1. Ca2FeN2 (#12), (001) surface plane, 11.2 Å film: HSE06 (remark: not the ground state) VBM depth below vacuum 2.33 eV
2. In2Ga3P4As (#8), (010) surface plane, 8.0 Å film: MS-PBEl VBM depth below vacuum 5.23 eV
3. CsCl2 (#139), (100) surface plane, 9.4 Å film: LDA VBM depth below vacuum 5.75 eV
4. CoSnF6 (#148), (10-10) surface plane, 7.6 Å film: HSE06 VBM depth below vacuum 8.20 eV
5. BaSn2O3 (#74), (001) surface plane, 10.3 Å film: PBEsol VBM depth below vacuum 4.22 eV
6. ScAlO3 perovskite, (100) surface plane, 10.4 Å film: PBEsol VBM depth below vacuum 6.50 eV
7. Rb2MoO2S2 (#15), (001) surface plane, 12.7 Å film: MGGAC VBM depth below vacuum 6.21 eV
8. Ga4SeS3 (#12), atomically thin sheet, 1 layer: HSE06+D3 VBM depth below vacuum 6.62 eV
9. CrSeBr (P3m1), sheet, 2 layers: rMS-RPBEl (remark: doubtful) VBM depth below vacuum 5.18 eV
10. GaAl2N3 (#119), (100) surface plane, 7.8 Å film: TM VBM depth below vacuum 5.46 eV
11. Sc2S3, atomically thin sheet: TPSS VBM depth below vacuum 7.11 eV
12. In3PAs2 (#44), (100) surface plane, 8.5 Å film: r²SCAN VBM depth below vacuum 5.25 eV